First-principles data

formula & functional & remark & hopping rate per path in the second easiest direction at 25 °C [s⁻¹] & hopping rate per path in the second easiest direction at 100 °C [s⁻¹] & hopping rate per path in the second easiest direction at 250 °C [s⁻¹] & hopping rate per path in the second easiest direction at 400 °C [s⁻¹] \\
\hline
single Ru atom adsorbed on Cu(110) at a biaxial strain of −1.5% & transition-state theory on RPBE with r2SCAN+rVV10's prefactor & not checked against measurements & 3.5e-18 & 4e-12 & 3.2e-05 & 0.22 \\
single Al atom adsorbed on the H-passivated Si(100)-2×1 surface with one H per dimer atom & transition-state theory on r2SCAN+rVV10 & this method missed its lab check on barriers & 6.5e+06 & 8.7e+07 & 1.7e+09 & 8.7e+09 \\